Simulation summary

formula	symmetry	case	functional	remark	resonant phonon-scattering frequency [THz]
3C-silicon carbide	No. 216	Al substitutional on C, charge state +1, 2 unpaired electrons	r2SCAN + T-matrix	not checked against measurements; the defect's scattering is probably a little low; a weak resonance can come from the cell's size; leaves out scattering by the defect's spin or reorientation; rough, as its electronic state depends on the k-points	4.9
GaN (gallium nitride)	-	As substitutional on Ga, charge-neutral	HSE06 (partly with r2SCAN force constants) + T-matrix	not checked against measurements	3.2
C (carbon)	No. 227	As on a lattice site, defect charge of +1	HSE06 (partly with r2SCAN force constants) + T-matrix	not checked against measurements; from a small supercell, whose images affect the defect strongly	9.1
zinc blende GeSi	-	O interstitial, ordered structure, neutral charge state	PBEsol (partly with r2SCAN force constants) + T-matrix	not checked against measurements; from a small supercell, whose images affect the defect strongly; the real, disordered material conducts heat much less well; rough, as an atom is too loosely held to be harmonic	0.85